Computed values

Crystal, System, Theory, Remark, Result
bare (111) face of copper, "reaction [C6H13S]* + Ru(tmm)(CO)3 → [C6H13S]Ru(tmm)(CO)2* + CO (Ru(tmm)(CO)3 = tricarbonyl(trimethylenemethane)ruthenium) at a full inhibitor layer of hexanethiol (bound by HexSH → C6H13S* + ½ H2; 6.1 per nm²), less one molecule per cell,, 1.48 nm² cell, gas at 10 Pa", transition-state theory on r²SCAN+rVV10, "not checked against measurements; a structure isn't fully relaxed; from a constrained structure, not a true saddle; with estimated vibrations", "log10 of the forward prefactor in s⁻¹ at 250 °C, with the adsorbed state as the initial state 12.6; log10 of the first-order rate constant for reaction of the adsorbed species, in s⁻¹, at 250 °C -19.1; log10 of the reactive uptake coefficient at 250 °C -32.3"
bare (110) face of tungsten, "reaction [C6H5N]H* + Mo(NMe2)4 → [C6H5N]Mo(NMe2)3* + HNMe2 (Mo(NMe2)4 = tetrakis(dimethylamido)molybdenum) at a full inhibitor layer of aniline (bound by aniline → C6H6N* + ½ H2; 2.7 per nm²), less one molecule per cell,, 1.48 nm² cell, gas at 10 Pa", transition-state theory on r²SCAN+rVV10, not checked against measurements; its electronic state is in doubt; with estimated vibrations, "log10 of the forward prefactor in s⁻¹ at 250 °C, with the adsorbed state as the initial state 8.6; log10 of the first-order rate constant for reaction of the adsorbed species, in s⁻¹, at 250 °C 0.0"
bare TiN(100), "reaction Hf(MeCp)2Me2 → Hf(MeCp)Me2* + MeCp* (Hf(MeCp)2Me2 = dimethylbis(methylcyclopentadienyl)hafnium), 1.78 nm² cell, gas at 10 Pa", transition-state theory on r²SCAN+rVV10, this method missed its lab check on sticking probabilities; with estimated vibrations, "log10 of the forward prefactor in s⁻¹ at 250 °C, with the adsorbed state as the initial state 12.3; log10 of the first-order rate constant for reaction of the adsorbed species, in s⁻¹, at 250 °C -1.2"
OH-terminated amorphous HfO2 (6.7 OH nm⁻²), "reaction O-[C2H6ClSi]* + Hf(NMe2)4 → O-Hf(NMe2)3* + [C2H6ClSi]NMe2 (Hf(NMe2)4 = tetrakis(dimethylamido)hafnium) at a full inhibitor layer of dichlorodimethylsilane (bound by SiMe2Cl2 + H* → SiC2H6Cl* + HCl; 3.3 per nm²), less one molecule per cell,, 1.19 nm² cell, gas at 10 Pa", transition-state theory on r²SCAN+rVV10, not checked against measurements; an unconfirmed saddle; one patch of a glass that a learned potential made; with estimated vibrations, "log10 of the forward prefactor in s⁻¹ at 250 °C, with the adsorbed state as the initial state 8.7; log10 of the first-order rate constant for reaction of the adsorbed species, in s⁻¹, at 250 °C -7.9"
amorphous SiO2 slab terminated by 4.1 F per nm², "reaction MoOCl4 → MoOCl3* + Cl*, 1.45 nm² cell, gas at 10 Pa", transition-state theory on r²SCAN+rVV10, this method missed its lab check on sticking probabilities; one patch of a glass that a learned potential made; the slab has a lower form; with estimated vibrations, "log10 of the forward prefactor in s⁻¹ at 250 °C, with the adsorbed state as the initial state 12.1; log10 of the first-order rate constant for reaction of the adsorbed species, in s⁻¹, at 250 °C -13.8"